First-principles data

Within r2SCAN, orthorhombic Ca$_2$CoCu$_2$O$_5$ (space group Cmmm) is found to have a crystal density of 4.863 g/cm³, a ⟨d$_{NN}$⟩ of 2.016 Å, a unit-cell edge length a of 3.874 Å, a lattice constant b of 19.01 Å, a c of 3.211 Å and a mean interatomic distance between copper and its 4 nearest neighbouring atoms of 1.928 Å.
Zr4Ti4Cu3Ag (space group Cm) was studied in r2SCAN, where its crystal density equals 6.663 g/cm³, its ⟨d$_{NN}$⟩ equals 2.747 Å, its unit-cell edge length a equals 8.779 Å, its lattice constant b equals 8.759 Å, its c equals 5.957 Å and its conventional unit cell angle β equals 111.5 degrees.
triclinic Ta$_3$NbIr$_8$ (space group P1) was studied in r2SCAN, where its crystal density equals 19.55 g/cm³, its ⟨d$_{NN}$⟩ equals 2.720 Å, its unit-cell edge length a equals 4.812 Å, its lattice constant b equals 6.352 Å, its c equals 6.799 Å and its mean interatomic distance between tantalum and its 12 nearest neighbouring atoms equals 2.810 Å.
triclinic KAgReBr$_5$Cl (space group P1) was studied in r2SCAN, where its crystal density equals 4.391 g/cm³, its ⟨d$_{NN}$⟩ equals 2.581 Å, its unit-cell edge length a equals 6.825 Å, its lattice constant b equals 6.953 Å, its c equals 6.973 Å and its mean nearest-neighbour distance of Cl equals 2.364 Å.
orthorhombic CaMgSe$_2$ (space group Amm2) was studied in HSE06, where its crystal density equals 3.272 g/cm³, its ⟨d$_{NN}$⟩ equals 2.658 Å, its unit-cell edge length a equals 5.778 Å, its lattice constant b equals 14.33 Å, its c equals 8.175 Å and its mean interatomic distance between magnesium and its 4 nearest neighbouring atoms equals 2.691 Å.
ZrTi5O8 (space group Cmmm) was studied in r2SCAN, where its crystal density equals 5.238 g/cm³, its ⟨d$_{NN}$⟩ equals 2.072 Å, its unit-cell edge length a equals 5.922 Å, its lattice constant b equals 8.312 Å, its c equals 5.907 Å and its mean interatomic distance between titanium and its 6 nearest neighbouring atoms equals 2.082 Å.
Within r2SCAN, monoclinic AgAuAl$_2$O$_4$ (space group C2/m) is found to have a crystal density of 7.931 g/cm³, a ⟨d$_{NN}$⟩ of 1.958 Å, a unit-cell edge length a of 24.98 Å, a lattice constant b of 2.891 Å, a c of 5.001 Å and a conventional unit cell angle β of 101.4 degrees.
Within HSE06, BaRa3F8 (space group Pm-3m) is found to have a crystal density of 6.267 g/cm³, a ⟨d$_{NN}$⟩ of 2.726 Å, a unit-cell edge length a of 6.352 Å, a mean interatomic distance between radium and its 8 nearest neighbouring atoms of 2.763 Å and a mean interatomic distance between barium and its 8 nearest neighbouring atoms of 2.714 Å.
Within r2SCAN, orthorhombic AgAsSe (space group Pnma) is found to have a crystal density of 5.661 g/cm³, a ⟨d$_{NN}$⟩ of 2.439 Å, a unit-cell edge length a of 12.38 Å, a lattice constant b of 4.012 Å, a c of 6.180 Å and a mean interatomic distance between arsenic and its 4 nearest neighbouring atoms of 2.519 Å.
Within r²SCAN+D3(BJ), monoclinic Ga$_2$TeSe$_4$ (space group C2/m) is found to have a crystal density of 5.258 g/cm³, a ⟨d$_{NN}$⟩ of 2.450 Å, a unit-cell edge length a of 12.44 Å, a lattice constant b of 3.885 Å, a c of 9.390 Å and a conventional unit cell angle β of 125.8 degrees.
Within HSE06, monoclinic CsKLiSb (space group P2$_1$/m) is found to have a crystal density of 3.195 g/cm³, a ⟨d$_{NN}$⟩ of 3.191 Å, a unit-cell edge length a of 6.550 Å, a lattice constant b of 6.382 Å, a c of 7.744 Å and a conventional unit cell angle β of 105.1 degrees.
rhombohedral Pt$_8$TeSe$_7$ (space group R3m) was studied in r²SCAN+D3(BJ), where its crystal density equals 11.64 g/cm³, its ⟨d$_{NN}$⟩ equals 2.448 Å, its unit-cell edge length a equals 7.535 Å, its c equals 19.50 Å, its mean interatomic distance between tellurium and its 3 nearest neighbouring atoms equals 2.570 Å and its mean interatomic distance between selenium and its 3 nearest neighbouring atoms equals 2.442 Å.
cubic BeSe$_2$ (space group Pa-3) was studied in HSE06, where its crystal density equals 5.417 g/cm³, its ⟨d$_{NN}$⟩ equals 2.384 Å, its unit-cell edge length a equals 5.894 Å and its mean nearest-neighbour distance of Se equals 2.345 Å.
NaAg2Bi3ZrS8 (space group C2/m) was studied in HSE06, where its crystal density equals 5.649 g/cm³, its ⟨d$_{NN}$⟩ equals 2.701 Å, its unit-cell edge length a equals 13.88 Å, its lattice constant b equals 7.923 Å, its c equals 7.947 Å and its conventional unit cell angle β equals 125.3 degrees.
Cs2Li2SeS (space group P-1) was studied in HSE06, where its crystal density equals 2.893 g/cm³, its ⟨d$_{NN}$⟩ equals 2.672 Å, its unit-cell edge length a equals 7.500 Å, its lattice constant b equals 7.563 Å, its c equals 8.349 Å and its mean interatomic distance between selenium and its 2 nearest neighbouring atoms equals 2.333 Å.
monoclinic Mg$_2$ZnCdTeSe$_3$ (space group Cm) was studied in r2SCAN, where its crystal density equals 4.444 g/cm³, its ⟨d$_{NN}$⟩ equals 2.569 Å, its unit-cell edge length a equals 15.80 Å, its lattice constant b equals 4.267 Å, its c equals 14.82 Å and its conventional unit cell angle β equals 117.9 degrees.